First-principles data

Calculations on Ta(CH₂)(CH₃)* → Ta(CH₃)* + CH₂* on TaN(101̄1) (ε phase, N-term.) with rev-vdW-DF2 yield a transition-state Ta–C bond length for the bond being broken of 3.21 Å, a TS imaginary mode frequency with a frozen slab (absolute value) of 97 cm^-1, a net atomic Bader charges summed over the adsorbate in the transition state of -0.02 e and an E_ZPE(TS) − E_ZPE(IS) of -0.04 eV.